Calculated properties

- Mo2SSe3 in Pmc21, sheet, 2 layers: optB86b-vdW (remark: doubtful) electron affinity 4.49 eV
- Cd2 Hg1 Se1 Te2 in Cm, (010) facet, slab thickness = 9.0 Å: GGA-PBEsol electron affinity 4.17 eV
- F4 Ni1 Sr1 in Cmc21, (010) facet, slab thickness = 7.2 Å: HSE (remark: not the ground state) electron affinity 2.14 eV
- ordered K0.5Li0.5Br in Cmcm, (010) facet, slab thickness = 14.5 Å: GGA-PBEsol electron affinity 2.55 eV